DFT results

With DFT-PBEsol, we obtain for Mg3GaN3 in P4/mmm a lowest Γ-point phonon frequency excluding acoustic modes (imaginary reported as negative) of 130.9 cm^-1. Calculations on Ag1 F6 Na1 in R$\bar{3}$m (1.5 GPa) with PET-OMat-S (machine-learned potential) yield a lowest Γ-point phonon frequency excluding acoustic modes (imaginary reported as negative) of -32.46 cm^-1. With r2SCAN+D3(BJ), we obtain for Pt1 S2 Se2 Ti1 in P3m1 (-3% [1$\bar{1}$00] uniaxial strain) a lowest Γ-point phonon frequency excluding acoustic modes (imaginary reported as negative) of 28.27 cm^-1. Calculations on Al3 Rh1 Sn2 Y3 in P$\bar{6}$2m with DFT-HSE06 yield a lowest Γ-point phonon frequency excluding acoustic modes (imaginary reported as negative) of 112.4 cm^-1. Calculations on Hf1 Pd2 Sr1 in P4/mmm with SevenNet-l3i5 (machine-learned potential) yield a lowest Γ-point phonon frequency excluding acoustic modes (imaginary reported as negative) of 40.73 cm^-1. Calculations on B2 Ga1 In1 Sb4 in Amm2 with DFT-r2SCAN yield a lowest Γ-point phonon frequency excluding acoustic modes (imaginary reported as negative) of 30.41 cm^-1. Calculations on C4 Si1 Ta1 Ti2 in P3m1 (-2.4% [0001] uniaxial strain) with DFT-PBEsol yield a lowest Γ-point phonon frequency excluding acoustic modes (imaginary reported as negative) of 80.30 cm^-1. Calculations on Ga2 S2 Te1 in I4$_{1}$md (-1.5% [100] uniaxial strain) with DFT-r2SCAN yield a lowest Γ-point phonon frequency excluding acoustic modes (imaginary reported as negative) of 53.91 cm^-1, a mean high-frequency relative permittivity of 5.883 and a static refractive index n(0) averaged over directions of 2.426. With r2SCAN+rVV10, we obtain for S1 Se1 Ta1 in P2/m a lowest Γ-point phonon frequency excluding acoustic modes (imaginary reported as negative) of 18.50 cm^-1. With DFT-PBEsol, we obtain for Ge1 Mo1 N4 Na2 in I$\bar{4}$ a lowest Γ-point phonon frequency excluding acoustic modes (imaginary reported as negative) of 127.4 cm^-1. With DFT-PBEsol, we obtain for Al4 As4 Hg1 S1 in R3m a lowest Γ-point phonon frequency excluding acoustic modes (imaginary reported as negative) of 27.48 cm^-1. Calculations on Mg3 Se4 Zn1 in R$\bar{3}$m (7.5 GPa) with DFT-PBEsol yield a lowest Γ-point phonon frequency excluding acoustic modes (imaginary reported as negative) of 76.31 cm^-1, a lattice thermal conductivity (κ$_{xx}$ + κ$_{yy}$ + κ$_{zz}$)/3 at 300 K of 4.258 W/m·K, a basal-plane (⊥ c) lattice thermal conductivity at T = 300 K of 4.130 W/m·K, a κ$_{L}$ along the c axis at 300 K of 4.515 W/m·K and a direction-averaged lattice contribution to the thermal conductivity at 300 K with every element isotopically pure of 4.352 W/m·K. Calculations on In6 P1 Sb5 in C222 (shear strain of +6.75% between the [100] and [010] directions) with DFT-r2SCAN yield a lowest Γ-point phonon frequency excluding acoustic modes (imaginary reported as negative) of 39.96 cm^-1. Calculations on Cl6 Cs1 Na2 Rh1 in R$\bar{3}$ (6 GPa) with DFT-PBEsol yield a lowest Γ-point phonon frequency excluding acoustic modes (imaginary reported as negative) of 57.26 cm^-1, a mean high-frequency relative permittivity of 3.604, a static refractive index n(0) averaged over directions of 1.899 and a birefringence Δn (n$_{e}$ − n$_{o}$) of -0.076. With DFT-PBEsol, we obtain for Ag2 Cu1 W1 in P4/mmm a lowest Γ-point phonon frequency excluding acoustic modes (imaginary reported as negative) of 92.71 cm^-1. Calculations on NaGaH$_{4}$ (sodium gallium hydride) in F$\bar{4}$3m with HISS yield a lowest Γ-point phonon frequency excluding acoustic modes (imaginary reported as negative) of -402.9 cm^-1.